With r2SCAN+rVV10, we obtain for tetragonal Tl<sub>4</sub>PoBr<sub>2</sub> (#122) a mean Bader basin volume (Tl) of 31.5 Å³, a mean Bader basin volume (Po) of 44.1 Å³ and a mean Bader basin volume (Br) of 34.9 Å³.
With r²SCAN, we obtain for MgPt6Sb (Fm-3m) a mean Bader basin volume (Mg) of 5.1 Å³, a mean Bader basin volume (Pt) of 17.9 Å³ and a mean Bader basin volume (Sb) of 14.2 Å³.
Calculations on Ca2Pd3 (Immm) with r²SCAN yield a mean Bader basin volume (Ca) of 14.1 Å³ and a mean Bader basin volume (Pd) of 25.5 Å³.
Calculations on hexagonal Pt<sub>4</sub>CeB (#191) with r²SCAN yield a mean Bader basin volume (Ce) of 19.1 Å³, a mean Bader basin volume (Pt) of 18.4 Å³ and a mean Bader basin volume (B) of 6.3 Å³.
With r2SCAN+U, we obtain for Na3GdMn3O3(AsO4)3 (P63/m) a mean Bader basin volume (Na) of 9.4 Å³, a mean Bader basin volume (Gd) of 14.3 Å³, a mean Bader basin volume (Mn) of 7.8 Å³, a mean Bader basin volume (As) of 7.6 Å³ and a mean Bader basin volume (O) of 15.0 Å³.
Calculations on orthorhombic InSc<sub>2</sub>AgTe<sub>4</sub> (#63) with r2SCAN+rVV10 yield a mean Bader basin volume (Ag) of 20.7 Å³, a mean Bader basin volume (Sc) of 12.4 Å³, a mean Bader basin volume (In) of 26.8 Å³ and a mean Bader basin volume (Te) of 38.6 Å³.
Calculations on orthorhombic RuZrY<sub>2</sub> (#44) with r²SCAN yield a mean Bader basin volume (Y) of 18.7 Å³, a mean Bader basin volume (Zr) of 26.1 Å³ and a mean Bader basin volume (Ru) of 33.1 Å³.
Calculations on rhombohedral Sr<sub>2</sub>TlRbI<sub>6</sub> (#146) with r2SCAN+rVV10 yield a mean Bader basin volume (Rb) of 30.4 Å³, a mean Bader basin volume (Tl) of 35.3 Å³, a mean Bader basin volume (Sr) of 20.5 Å³ and a mean Bader basin volume (I) of 58.1 Å³.
With r²SCAN, we obtain for orthorhombic Y<sub>7</sub>C<sub>2</sub>Sb<sub>3</sub> (#65) a mean Bader basin volume (Y) of 17.4 Å³, a mean Bader basin volume (C) of 18.5 Å³ and a mean Bader basin volume (Sb) of 43.6 Å³.
With r²SCAN, we obtain for tetragonal Sc<sub>4</sub>AsSe<sub>4</sub> (#87) a mean Bader basin volume (Sc) of 11.1 Å³, a mean Bader basin volume (As) of 33.9 Å³ and a mean Bader basin volume (Se) of 31.0 Å³.
Calculations on monoclinic Sc<sub>8</sub>La<sub>7</sub>CaO<sub>24</sub> (#6) with r²SCAN yield a mean Bader basin volume (Ca) of 12.5 Å³, a mean Bader basin volume (La) of 18.0 Å³, a mean Bader basin volume (Sc) of 8.1 Å³ and a mean Bader basin volume (O) of 13.6 Å³.
Calculations on orthorhombic Sn<sub>3</sub>InBa<sub>4</sub> (#25) with r²SCAN yield a mean Bader basin volume (Ba) of 33.4 Å³, a mean Bader basin volume (In) of 46.4 Å³ and a mean Bader basin volume (Sn) of 48.1 Å³.
With r²SCAN, we obtain for Ti2InS (R3m) a mean Bader basin volume (Ti) of 11.9 Å³, a mean Bader basin volume (In) of 27.3 Å³ and a mean Bader basin volume (S) of 19.5 Å³.
Calculations on tetragonal MoInSbO<sub>6</sub> (#102) with r²SCAN yield a mean Bader basin volume (In) of 11.3 Å³, a mean Bader basin volume (Mo) of 10.7 Å³, a mean Bader basin volume (Sb) of 9.3 Å³ and a mean Bader basin volume (O) of 12.8 Å³.
Calculations on orthorhombic InBa<sub>2</sub>TlO<sub>5</sub> (#46) with r²SCAN yield a mean Bader basin volume (Tl) of 21.8 Å³, a mean Bader basin volume (Ba) of 23.7 Å³, a mean Bader basin volume (In) of 11.4 Å³ and a mean Bader basin volume (O) of 15.0 Å³.
Calculations on monoclinic RhNi<sub>2</sub>Co<sub>2</sub> (#12) with r²SCAN yield a mean Bader basin volume (Co) of 10.5 Å³, a mean Bader basin volume (Ni) of 10.7 Å³ and a mean Bader basin volume (Rh) of 14.7 Å³.